Calculated properties

WIr/AlN (0001) stack | DFT (r2SCAN) | specific interface energy γ_i 2.71 J/m2
Pa-3 PdAs2(111) on P21/c CaTiSiO5(100) | r2SCAN+rVV10 | d_min (film–substrate) 2.20 Å | interface dipole potential step ΔV 0.36 eV
Ti2Ga/ZnO (0001) stack | DFT (r2SCAN) | specific interface energy γ_i -3.46 J/m2
film of amorphous Zr0.8Ta0.2O2.1 on 1L-WS2 | DFT (r2SCAN) (remark: a learned potential made the glass; this method failed its lab check) | mass density of the insulator 5.717 g/cm³ | insulator's high-frequency relative permittivity ε_∞ 4.377
Zr5Si3 on Si(110), with segregated Ge | r2SCAN with HSE06 band edges (remark: this method failed its lab check) | Φ_Bn 0.27 eV | Φ_Bp 0.85 eV
Cr (110) on top of Sc2Si2O7 (111) | r2SCAN+rVV10 (remark: the interface didn't stay intact) | interfacial separation 1.34 Å
pyroxene-type BiGaO3 (001)/monoclinic La2Si2O7 (011) heterojunction | r2SCAN+rVV10 with HSE06 band edges | valence band offset (film relative to the substrate) 0.06 eV | conduction band offset (film relative to the substrate) -3.95 eV
cubic LaPb3 (110)/half-Heusler YNiSb (110) | r2SCAN+rVV10 | d_min (film–substrate) 2.57 Å | interface dipole potential step ΔV 0.35 eV
CuAu(101) on V-ended VB2(0001) (aluminium diboride structure) | r2SCAN+rVV10 | interface separation energy 4.06 J/m2 | work of adhesion (capped at twice the metal surface energy) 2.81 J/m2 | contact angle 0 deg | interfacial separation 2.11 Å
tetragonal InGaAs2 (100) [zincblende (110)]/tetragonal AgInSe2 (110) | r2SCAN+rVV10 | work of separation per unit interface area 1.18 J/m2 | closest approach of atoms across the junction 2.45 Å | interfacial dipole shift -0.14 eV
CaThBr6 in bilayer form | r2SCAN+rVV10 | separation energy per unit area 0.347 J/m2 | interlayer shear stiffness 43.4 GPa/nm | spacing between the closest atomic planes of the two layers 1.658 Å
tetragonal Ni3P (100)/tetragonal InGaAs2 (100) [zincblende (110)] | r2SCAN+rVV10 (remark: this method failed a lab check: work of separation) | work of separation per unit area 1.78 J/m2
film of amorphous La2Sr2O5 on GaN | r2SCAN with hybrid band edges (remark: a learned potential made the glass; this method failed a lab check: barrier for electrons) | conduction band offset (insulator relative to the semiconductor) 1.431 eV
Co (0001) on top of ZnO (11−20) | r2SCAN+rVV10 (remark: this method failed a lab check: a work of adhesion's change between two substrates) | interface separation energy 1.66 J/m2 | work of adhesion (capped at twice the metal surface energy) 1.66 J/m2 | contact angle 110 deg
tetragonal CoPt (001)/hexagonal InN (11-20) | r2SCAN+rVV10 (remark: this method failed a lab check: work of separation) | work of separation per unit area 2.65 J/m2
Cd (0001) on top of Ta3N5 (110) | r2SCAN+rVV10 (remark: this method failed its lab check) | interface separation energy 0.74 J/m2 | work of adhesion (capped at twice the metal surface energy) 0.74 J/m2 | contact angle 52 deg